Computed values

* La2ScAlO6 (R-3, rhombohedral): HSE06 (remark: doubtful: it includes the strain energy of another functional's geometry) ΔE_mix vs. R-3c LaAlO3 and R-3c LaScO3 11.05 meV atom⁻¹